First-principles data

With transition-state theory on r²SCAN+rVV10, we obtain for one N2 molecule in organosilicate glass (SiCOH) with 25% of the bridging O atoms replaced by CH2 (Si32C16O48H32 supercell) (one cell's bottleneck, 9 Si/3 C/6 O ring, center 0.67 Å from nearest pristine-glass atom, min. contact 2.25 Å (N–H)) (remark: not checked against measurements; the glass is a bond-switching model; uncertain by an order of magnitude or more; a real film may be far more permeable) a log10 permeability coefficient (mol m⁻¹ s⁻¹ Pa⁻¹) for that cell at 25 °C, dilute gas of -33.9, a log10 permeability coefficient (mol m⁻¹ s⁻¹ Pa⁻¹) for that cell at 200 °C, dilute gas of -26.9 and a log10 permeability coefficient (mol m⁻¹ s⁻¹ Pa⁻¹) for that cell at 400 °C, dilute gas of -23.3. With transition-state theory on r²SCAN on r²SCAN+rVV10 geometries, we obtain for one triplet O2 molecule in hydrogenated amorphous silicon (a-Si:H) containing 10% hydrogen (H12Si108 supercell) (remark: not checked against measurements; a learned potential made the glass; the search can miss sites where the gas takes an electron or reacts; for the intact gas, which may also react with the glass; may be too low, as a cell with no path isn't counted; uncertain by an order of magnitude or more; a real film may be far more permeable; in some cells the gas reacts beyond the saddle, or another electronic state may be lower) a log10 of the permeability in mol/(m s Pa) (dilute gas, 25 °C, median from one cell) of -40.2, a log10 of the permeability in mol/(m s Pa) (dilute gas, 200 °C, median from one cell) of -31.0 and a log10 of the permeability in mol/(m s Pa) (dilute gas, 400 °C, median from one cell) of -26.2. With transition-state theory on r²SCAN+rVV10, we obtain for one Ne atom in amorphous silicon oxycarbide with 9% C and no H (modelled as Si42C10O64) (at one cell's bottleneck, in a ring of 6 Si, 1 C and 5 O atoms, centred 1.73 Å from the nearest atom of the undisturbed glass, closest contact Ne to O 2.27 Å) (remark: not checked against measurements; the glass is a bond-switching model; uncertain by an order of magnitude or more; a real film may be far more permeable) a log10 permeability coefficient (mol m⁻¹ s⁻¹ Pa⁻¹) for that cell at 25 °C, dilute gas of -33.1, a log10 permeability coefficient (mol m⁻¹ s⁻¹ Pa⁻¹) for that cell at 200 °C, dilute gas of -26.1, a log10 permeability coefficient (mol m⁻¹ s⁻¹ Pa⁻¹) for that cell at 400 °C, dilute gas of -22.5 and a log10 permeability coefficient (mol m⁻¹ s⁻¹ Pa⁻¹) for that cell at 900 °C, dilute gas of -18.9. Calculations on one HF molecule in densified form of amorphous SiO2 (bottleneck geometry for a single cell: centre to nearest atom of the empty glass 1.8 Å, ring composition 6 Si and 6 O, shortest guest–glass separation H···O 1.38 Å) with transition-state theory on r²SCAN+rVV10 (remark: not checked against measurements; the glass is a bond-switching model; uncertain by an order of magnitude or more; a real film may be far more permeable) yield a log10 permeability coefficient (mol m⁻¹ s⁻¹ Pa⁻¹) for that cell at 200 °C, dilute gas of -27.1, a log10 permeability coefficient (mol m⁻¹ s⁻¹ Pa⁻¹) for that cell at 400 °C, dilute gas of -23.7 and a log10 permeability coefficient (mol m⁻¹ s⁻¹ Pa⁻¹) for that cell at 900 °C, dilute gas of -20.2. Calculations on one Ar atom in SiOCN glass (H atomic fraction 11%, model stoichiometry Si40O40N18C10H14) (bottleneck in one cell, ring of 8 Si + 1 C + 2 N + 5 O, center 2.12 Å from the closest atom of the pristine glass, closest contact d(Ar–H) = 2.34 Å) with transition-state theory on r²SCAN+rVV10 (remark: not checked against measurements; the glass is a bond-switching model; may hold only below about 10^5 Pa; uncertain by an order of magnitude or more; a real film may be far more permeable) yield a log10 permeability coefficient (mol m⁻¹ s⁻¹ Pa⁻¹) for that cell at 25 °C, dilute gas of -22.4. With transition-state theory on r²SCAN+rVV10, we obtain for one CO molecule in hydrogenated amorphous silicon carbonitride (SiCN:H) with 39% H (modelled as Si36N22C28H54) (at one cell's bottleneck, in a ring of 13 Si, 10 C and 3 N atoms, centred 1.81 Å from the nearest atom of the undisturbed glass, closest contact O to H 2.27 Å) (remark: not checked against measurements; the glass is a bond-switching model; for the intact gas, which may also react with the glass; uncertain by an order of magnitude or more; a real film may be far more permeable) a log10 permeability coefficient (mol m⁻¹ s⁻¹ Pa⁻¹) for that cell at 25 °C, dilute gas of -23.0, a log10 permeability coefficient (mol m⁻¹ s⁻¹ Pa⁻¹) for that cell at 200 °C, dilute gas of -20.1 and a log10 permeability coefficient (mol m⁻¹ s⁻¹ Pa⁻¹) for that cell at 400 °C, dilute gas of -18.6. Calculations on one Kr atom in porous organosilicate glass (SiCOH) with a CH3:Si ratio of 2:3 (Si27C18O45H54 model) (at one supercell's bottleneck, with a closest Kr–H contact of 3.08 Å and its centre 3.04 Å from the nearest atom of the empty host) with transition-state theory on r²SCAN+rVV10 (remark: not checked against measurements; the glass is a bond-switching model; what the saddle joins is unconfirmed; a lower path may be missing; the top is approximate, as no saddle converged; uncertain by an order of magnitude or more; a real film may be far more permeable) yield a log10 permeability coefficient (mol m⁻¹ s⁻¹ Pa⁻¹) for that cell at 25 °C, dilute gas of -11.6, a log10 permeability coefficient (mol m⁻¹ s⁻¹ Pa⁻¹) for that cell at 200 °C, dilute gas of -12.1 and a log10 permeability coefficient (mol m⁻¹ s⁻¹ Pa⁻¹) for that cell at 400 °C, dilute gas of -12.4. Calculations on one Cl2 molecule in amorphous carbon-doped silicon oxide (SiCOH) with a methyl/Si molar ratio of one third (represented by Si30C10O55H30) with transition-state theory on rev-vdW-DF2 on r²SCAN+rVV10 geometries (remark: not checked against measurements; the glass is a bond-switching model; may hold only below about 10^4 Pa; uncertain by an order of magnitude or more; a real film may be far more permeable; in some cells a lower path may be missing, or the top is approximate, as no saddle converged) yield a log₁₀[P/(mol m⁻¹ s⁻¹ Pa⁻¹)] for the dilute gas at 25 °C, 5-cell median of -25.2.